Simulation summary

r2SCAN+rVV10 gives the reaction C6H18NSi2* → CH3* + C5H15NSi2* at a full inhibitor layer of hexamethyldisilazane (bound by SiMe3(NHSiMe3) → Si2C6H18N* + ½ H2; 1.7 per nm²) on clean TiN(100) (in-plane cell area 1.78 nm²) (remark: an unconfirmed saddle; the saddle may be that of another motion) a QTAIM charge of the reacting Ti atom at the transition state of 1.87 e, a QTAIM charge of the reacting Si atom at the transition state of 2.94 e and a QTAIM charge of the reacting C atom at the transition state of -0.68 e.
r2SCAN+rVV10 gives the reaction MoOCl4 → MoCl4* + O* on clean TiC(100) (in-plane cell area 1.21 nm²) a QTAIM charge of the reacting Ti atom at the transition state of 1.79 e, a QTAIM charge of the reacting Mo atom at the transition state of 1.93 e and a QTAIM charge of the reacting O atom at the transition state of -0.92 e.